First-principles data

* Mo(N(CH<sub>3</sub>)<sub>2</sub>)4(NH<sub>3</sub>)* → Mo(N(CH<sub>3</sub>)<sub>2</sub>)4(NH<sub>2</sub>)* + H* on Mo/N-terminated β-Mo<sub>2</sub>N(001): harmonic transition-state theory on optB88-vdW//rev-vdW-DF2 (remark: the same calculation in rev-vdW-DF2 missed its lab check on barriers; the barrier may be far too high, as the path may not begin at the reactant's lowest pose; only an estimate, as no saddle converged) log10 of the forward rate constant in s⁻¹ (200 °C) 9.2, log10 of the forward rate constant in s⁻¹ (300 °C) 9.8, log10 of the forward rate constant in s⁻¹ (400 °C) 10.3, log10 of the backward rate constant in s⁻¹ (300 °C, per site at unit coverages) -2.4
* monoclinic HfO2 [P21/c], C on O's site next to Sc on Hf's site, charge +2, spin 1/2, on the O site with 3 Hf at a mean 2.08 Å, about C1 symmetry, nucleus: Hf with 7 O at 2.07 to 2.21 Å, 2.9 Å from the atom with the most spin: DD-PBE0 on HSE06 geometries net spin on the atom (in its Voronoi cell) 0.010 electrons
* bixbyite-phase In<sub>2</sub>O<sub>3</sub>(111) after hydroxylation, with 3.4 OH/nm² in bridging positions, O atom (in C2H5O; bonded to C, and to 2 In of the surface) of the adsorbed product of the step OH* + EtOH → OEt* + H2O, adsorbed at an areal density of 0.56/nm²: PBEsol ΔSCF on r2SCAN+rVV10 geometries (remark: not checked against measurements; the product may have lower forms) core-level O 1s binding-energy shift (relative to O bonded to H and C in gaseous EtOH) -3.74 eV
* one additional Cl atom incorporated in an amorphous Ru<sub>37</sub>Ta<sub>37</sub>N<sub>26</sub> matrix, in one cell, at the highest saddle of the easiest endless path, with nearby atoms Ru 2.23, Ru 2.26, Ta 2.37, Ta 2.40, Ru 2.48, Ta 2.90 Å away, without zero-point energy: r²SCAN (remark: not checked against measurements; a most stable site has a host atom moved to another place, and a lower one may have been missed; an unconverged hop may be higher; for H in metallic glasses such barriers are mostly above the measured ones; a learned potential made the glass) activation energy of diffusion 3.27 eV